Computed values

Formula; Space group; System; Method; Remark; Result; experimental value
FePdSi4; R-3m; neutral Si vacancy (7-fold site), 24-atom cell; r²SCAN; -; D(E) averaged from about 0.4 eV below to about 0.4 eV above E_F 0.432 states/eV per atom; -
LiFe₆Ge₄; R3̄m; (0001)-oriented surface, 19.1 Å slab; r2SCAN+rVV10; doubtful: it includes the strain energy of another functional's geometry; surface energy 1.73 J/m^2; -
WC-type molybdenum monocarbide; -; (112̄0)-oriented surface, 4.3 Å slab; GGA-PBE; -; D(E) averaged from about 0.2 eV below to about 0.2 eV above E_F 0.630 states/eV per atom; -
tin dioxide; P3₂21; -; GGA-PBE; -; calculated VBM–CBM gap 2.04 eV; SnO2 (P42/mnm): band gap = 3.47 eV (298 K)
HfMoO₅; Cm; (010)-oriented surface, 9.6 Å slab; GGA-PBEsol; -; surface energy 0.31 J/m^2; -
wurtzite beryllium telluride; -; (112̄0)-oriented surface, 16.0 Å slab; HSE; -; IP 5.72 eV; -
CoZrP₂; P4/nmm; Hf_Zr, x_Hf = 25%; GGA-PBE; -; D(E) averaged from about 0.4 eV below to about 0.4 eV above E_F 0.622 states/eV per atom; -
boron nitride; Fmm2; -; HSE06@PBE; -; "calculated widest band gap in the vicinity of the Fermi level 4.607 eV; calculated HOMO-LUMO gap 4.607 eV"; BN (hexagonal, P63/mmc): band gap = 6.4 eV (approximate)
Co2HfSi2; I4/mmm; (100) surface, 5.5 Å film; PET-OMat-S (machine-learned potential); -; surface energy 2.45 J/m^2; -
hexagonal barium iodide; -; Te_I (11-fold site), x_Te = 5.56%; PBE0; doubtful; calculated widest band gap in the vicinity of the Fermi level 2.245 eV; -
SnSi; I-4m2; -; r²SCAN; doubtful: it includes the strain energy of another functional's geometry; mixing energy relative to Sn and Si in the I41/amd structure 191.9 meV/atom; -
ordered Sn₀.₂₅Si₀.₂₅Ge₀.₅; R3m; (112̄0)-oriented surface, H-terminated 4.1 Å slab; GGA-PBEsol; -; electron affinity (EA) 3.12 eV; -
Nb₄Ta₂C₃; C2/m; -; r²SCAN; -; formation energy per atom -0.66 eV per atom; -
beta-NaFeO2-type zinc germanium nitride; -; (100)-oriented surface, 5.4 Å slab; GGA-PBEsol; -; IP 5.75 eV; -
Zn2SnSiN4; Pc; -; GGA-PBE; -; Sn–neighbour distance averaged over the 4 closest atoms 2.052 angstrom; -
HfZrSeO₅; -; freestanding sheet; GGA-PBE; -; "⟨d_NN⟩ 1.944 angstrom; distance between the outermost atomic planes 5.205 angstrom; lattice parameter a 3.312 angstrom; cell length b 4.086 angstrom; mean shortest distance from O to any other atom 1.857 angstrom"; -
ordered Ga₀.₂₅Al₀.₇₅; P2₁/m; (100)-oriented surface, 6.6 Å slab; GGA-PBEsol; -; work function φ 4.13 eV; -
Sc₄AlGaN₆; C2/m; -; GGA-PBEsol; -; "calculated density 4.770 g/cm^3; ⟨d_NN⟩ 2.135 angstrom; lattice parameter a 5.407 angstrom; cell length b 9.172 angstrom; cell parameter along the c axis 5.406 angstrom; lattice angle β of the conventional cell 110.5 degrees"; -
TiZrCN; R3m; neutral V_Ti, calculated in a cell of 28 atoms; GGA-PBEsol; -; D(E) averaged from about 0.4 eV below to about 0.4 eV above E_F 0.213 states/eV per atom; -
ordered NiSi₀.₅Ge₀.₅; Pmc2₁; (010)-oriented surface, 5.7 Å slab; r²SCAN; doubtful: it includes the strain energy of another functional's geometry; surface energy 2.14 J/m^2; -
ordered Hf₀.₂₅Ti₀.₇₅; Imm2; (100)-oriented surface, 6.0 Å slab; GGA-PBE; doubtful: it includes the strain energy of another functional's geometry; surface energy 1.98 J/m^2; -
Cu₄InGa₃O₈; P2/m; Hg_Cu (site 1 of 2), substitution level 1/8; r²SCAN; -; "lattice parameter a 5.332 angstrom; cell length b 3.046 angstrom; cell parameter along the c axis 11.69 angstrom; average of the 2 shortest interatomic distances from the doping site 2.158 angstrom; ΔV/V (per-atom volumes) 2.492 %"; -
Zn₂GeSiN₄; Pc; -; mBJ; -; "calculated widest band gap in the vicinity of the Fermi level 3.673 eV; calculated HOMO-LUMO gap 3.673 eV"; -
PbSnSe₂; R3̄m; (112̄0)-oriented surface, 4.3 Å slab; GGA-PBEsol; -; "⟨d_NN⟩ 2.754 angstrom; geometric slab thickness excluding atomic radii 2.032 angstrom; separation of the closest pair of atoms 2.730 angstrom"; -